{"compound": "ScTaO4", "space_group": "P-4m2", "system": "at 7.5 GPa", "method": "DFT (PBE)", "theoretical band gap [eV]": 2.7}
{"compound": "AlB2-type HfB2", "space_group": "P6/mmm", "method": "vdW-DF-cx", "theoretical band gap [eV]": 0.0, "measured": "band gap = 0 eV (a metal, no gap)"}
{"compound": "GaAl3In4S12", "space_group": "R3", "method": "DFT (PBE)", "theoretical band gap [eV]": 0.9}
{"compound": "Ba2ZnAs2", "space_group": "Ibam", "method": "HSE06@PBE", "theoretical band gap [eV]": 1.2}
{"compound": "GeSiO4", "space_group": "P21/c", "system": "+1.5% [001] uniaxial strain", "method": "HSE06@PBE", "theoretical band gap [eV]": 5.0}
{"compound": "Zn4PdPtLi2", "space_group": "R-3m", "method": "DFT (PBE)", "theoretical band gap [eV]": 0.0}
{"compound": "SnSi7C8", "space_group": "P3m1", "system": "biaxially strained by +1.6% in the (0001) plane, cell otherwise fixed", "method": "HSE06@PBE", "theoretical band gap [eV]": 2.0}
{"compound": "alpha-stannous selenide", "space_group": "Pnma", "method": "HSE06 hybrid DFT", "theoretical band gap [eV]": 1.1, "measured": "band gap = 0.9 eV (approximate)"}